Crystal & Symmetry & Case & Theory & Remark & Result \\
\hline
corundum (Al$_2$O$_3$) & - & gallium at the aluminum position paired with a missing oxygen atom, total magnetic moment 0 μB for q = +2 and 1 μB for q = +1, metastable configuration at q = +2 & DD-r2SCAN & one charge is never the lowest (negative U); such values missed their lab check & emission width at 0 K (electron capture at charge +2) 0.69 eV; emission width at 0 K (hole capture at charge +1) 0.70 eV \\
baddeleyite-type HfO$_2$ & - & aluminum at the hafnium position paired with tin at the hafnium position, ground-state configuration in each charge state & DD-r2SCAN & not checked against measurements & relaxation volume (charge -3, Fermi level at the valence band top) 15.0 Å³; relaxation volume (charge -3, Fermi level at the conduction band bottom) 11.2 Å³; slope of the formation energy with tensile biaxial strain in the (001) plane (charge -3, Fermi level at the valence band top) -153 meV/%; slope of the formation energy with tensile strain under uniaxial stress along [100] (charge -3, Fermi level at the valence band top) -231 meV/% \\
interstitial O near the interface of amorphous SiO2 on amorphous InGaZnO4 (model 2) & - & 4.0 Å into the amorphous InGaZnO4 from interface 2, bonded to 2 In + 1 Zn at charge +2, bonded to 2 In + 1 Zn at charge -2 & HISS & one site in one model; a metastable level in HSE06; the defect moves or rebonds away from this site; not converged with the cell's size; its depth differs with its charge; the same calculation in HSE06 missed its lab check & transition level above valence band of amorphous InGaZnO4 (-1/-2) 2.04 eV \\
interstitial oxygen in amorphous indium gallium zinc oxide (In:Ga:Zn = 2:1:2) & - & at a site where it rests at charge 0 as a peroxide ion, with O bonded to Zn at 2.10 Å, In at 2.20 Å, In at 2.23 Å, and O bonded to In at 2.30 Å, In at 2.41 Å, In at 2.44 Å & DD-PBE0 & a learned potential made the glass; not checked against measurements, and a related check on crystals missed; a single hole may be bound too weakly; one site in one model & effective correlation energy U -1.23 eV \\
the reaction CHCCC* → CCCC* + H* on Sc/Si-terminated ScSi(010) (axes c < a < b) & - & - & rev-vdW-DF2 & this method missed its lab check & activation barrier from the adsorbed reactant 1.19 eV \\
solid Hf(C11H19O2)4 (C11H19O2 has SMILES CC(C)C(=O)C=C([O-])CC(C)(C)C) & - & molecular crystal, space group C2/c, 2 formula units per primitive cell & rev-vdW-DF2 & this method missed its lab check on differences between like compounds & change in zero-point energy on sublimation -2.8 kJ/mol \\
rutile SnO$_2$ & P4$_2$/mnm & indium at the tin position, charge 0, spin 1/2, about Cs symmetry, nucleus: Sn with 6 O at 2.06 to 2.08 Å, 3.69 Å from the atom with the most spin & HSE06 & the isotropic part lacks core polarization & isotropic ¹¹⁹Sn hyperfine coupling a 11.7 MHz; axial ¹¹⁹Sn hyperfine coupling b (A∥ = a + 2b) -0.46 MHz \\
monatomic chlorine adsorbed on the Si-terminated (112) facet of tetragonal-phase WSi$_2$ after adsorption of 16.9 fluorine atoms per square nanometer & - & 1.24 nm² surface supercell & rev-vdW-DF2 & the surface itself rearranges; the layer rearranges into a higher form than its reference, and a lower one may exist; the layer has a lower arrangement that the search missed; may include a further rebuilding of the surface & net Bader charge on the adsorbate -0.66 e; work function change on adsorption -0.40 eV; highest harmonic wavenumber of the adsorbate 373 cm-1 \\
V_O near the SiO$_2$/Ge(001) interface & - & 0.4 Å into the Ge from interface 2, Ge coordination 2 & r²SCAN & one site in one model; a metastable level in HSE06; the same calculation in HSE06 missed its lab check & transition level above valence band of Ge (-1/-2) 0.22 eV \\
Ti-substituted Si$_3$Ge (P-4m2, 6.25% of Ge atoms replaced, dopant density 7.5×10²⁰ cm⁻³) & - & ordered alloy phase, periodic dopants in the neutral charge state, undoped r2SCAN lattice vectors, spin-orbit effects omitted & TASK on r2SCAN geometries & not checked against measurements & shift of the valence band edge on doping (aligned at the host's cores) -0.134 eV; spectral weight kept by the valence band edge 89 %; share of the valence band edge on Ti 13 % \\
the reaction Si3H8* → SiH3SiH2* + SiH3* on Ru/Si-terminated CsCl-type RuSi(110) precovered with 7.2 Cl per nm² & - & 0.97 nm² cell & rev-vdW-DF2 & not checked against measurements; the surface itself rearranges; the layer rearranges into a higher form than its reference, and a lower one may exist; it may split as it lands; an adsorbate has partly split & reaction energy (each species adsorbed separately) 0.00 eV \\
tetragonal TiSrO$_3$ & I4/mcm & technetium at the titanium position, charge 0, spin 3/2, about C1 symmetry, nucleus: Tc with 6 O at 1.97 to 2.00 Å, part of the defect and with the most spin & HSE06 & transition-metal guests' couplings missed their lab check; some of the distortion may be the host's own; the orbital term is left out, and may be large & isotropic ⁹⁹Tc hyperfine coupling a -330 MHz; axial ⁹⁹Tc hyperfine coupling b (A∥ = a + 2b) 0.25 MHz \\
baddeleyite (ZrO$_2$) & - & aluminum at the zirconium position paired with silicon at the zirconium position, charge 0, spin 1/2, about C1 symmetry, nucleus: Zr with 7 O at 2.07 to 2.22 Å, 2.22 Å from the atom with the most spin & PBEsol on HSE06 geometries & a lower, rearranged state exists; the isotropic part is numerically unsure by about 3 MHz; the isotropic part lacks core polarization & isotropic ⁹¹Zr hyperfine coupling a 8.59 MHz \\
reaction Ni(CH2CHCH2)2(g) → Ni(s) + 4/3 CH3CHCH2(g) + C2H2(g) & - & - & RPBE//rev-vdW-DF2 & this method missed its lab check, putting depositions too far uphill & electronic reaction energy 0.83 eV; reaction free energy with each gas at 1 bar (200 °C) -0.33 eV; reaction free energy with each gas at 1 bar (300 °C) -0.56 eV; reaction free energy with each gas at 1 bar (400 °C) -0.78 eV \\
gaseous Hf(iPr)(NMe2)3 & - & name: tris(dimethylamido)(isopropyl)hafnium & G0W0@ωB97X-D3(BJ)//ωB97X-D3(BJ) & not checked against measurements & binding energy of occupied level 19 (counted from the highest, with levels of like energy grouped) 23.7 eV; binding energy of occupied level 20 (counted from the highest, with levels of like energy grouped) 27.0 eV; binding energy of occupied level 21 (counted from the highest, with levels of like energy grouped) 39.1 eV \\
cubic BAs & - & interstitial iron atom, q = +1, S = 3/2, without phonon–carrier scattering, n$_{def}$ = 1×10²⁰ cm⁻³ & HSE06 (partly with r2SCAN force constants) + T-matrix and Boltzmann transport & the same calculation in r2SCAN missed its lab check on dopants that give free carriers; leaves out scattering by the defect's spin or reorientation; rough, as its electronic state depends on the k-points & lattice thermal conductivity at 200 K 197 W/(m K); lattice thermal conductivity at 400 K 113 W/(m K); lattice thermal conductivity at 600 K 88.5 W/(m K) \\